DFT results

| formula | case | theory | remark | result |
|---|---|---|---|---|
| single arsenic solute atom on a substitutional site 1.8 Å below the (100) surface of copper | - | rev-vdW-DF2 | this method missed its lab check on pure metals | substitution energy (As taken from gaseous AsH3 minus 3/2 H2, Cu returned to solid Cu) -0.41 eV; segregation energy (from the like site 5.4 Å deep, negative if this site is favored) 0.20 eV |
| N in place of one Si atom 2.7 Å below the Si-terminated IrSi(011) surface | axes b < a < c, N relaxes off the site | r2SCAN+rVV10 on rescaled rev-vdW-DF2 geometries | the same calculation in rev-vdW-DF2 missed its lab check on pure metals | substitution energy (N taken from gaseous NH3 minus 3/2 H2, Si returned to solid Si) 4.69 eV; segregation energy (from the like site 4.5 Å deep, negative if this site is favored) -0.82 eV |
| single nitrogen solute atom on a substitutional site 0.7 Å below the (111) surface of molybdenum | N relaxes off the site | r2SCAN+rVV10 on rescaled rev-vdW-DF2 geometries | the same calculation in rev-vdW-DF2 missed its lab check on pure metals | substitution energy (N taken from gaseous NH3 minus 3/2 H2, Mo returned to solid Mo) 0.91 eV; segregation energy (from the like site 5.2 Å deep, negative if this site is favored) -1.84 eV |
| Rh(111) with one top-layer Rh atom replaced by Cu | - | rev-vdW-DF2 | this method missed its lab check on pure metals | substitution energy (Cu taken from solid Cu, Rh returned to solid Rh) -0.04 eV; segregation energy (from the like site 4.3 Å deep, negative if this site is favored) -0.56 eV |
| Cu-substituted NiSi₂(111) (Si-terminated, one Si → Cu, site depth 1.4 Å) | - | r2SCAN+rVV10 on rescaled rev-vdW-DF2 geometries | the same calculation in rev-vdW-DF2 missed its lab check on pure metals | substitution energy (Cu taken from solid Cu, Si returned to solid Si) 0.24 eV; segregation energy (from the like site 4.6 Å deep, negative if this site is favored) 0.52 eV |
| Ti in place of one Ru atom 2.3 Å below the stepped Ru(10-15) surface | - | rev-vdW-DF2 | this method missed its lab check on pure metals | substitution energy (Ti taken from solid Ti, Ru returned to solid Ru) -1.59 eV; segregation energy (from the like site 3.9 Å deep, negative if this site is favored) -0.37 eV |
| I in place of one Co atom 3.8 Å below the Co/Si-terminated CoSi2(110) surface | - | r2SCAN+rVV10 on rescaled rev-vdW-DF2 geometries | the same calculation in rev-vdW-DF2 missed its lab check on pure metals | substitution energy (I taken from gaseous HI minus ½ H2, Co returned to ferromagnetic solid Co) 5.16 eV |
| C in place of one Ta atom 3.3 Å below the Si-terminated TaSi2(10-12) surface | C relaxes off the site | r2SCAN+rVV10 on rescaled rev-vdW-DF2 geometries | the same calculation in rev-vdW-DF2 missed its lab check on pure metals; a host atom moved far off its site | substitution energy (C taken from gaseous CH4 minus 2 H2, Ta returned to solid Ta) 5.96 eV |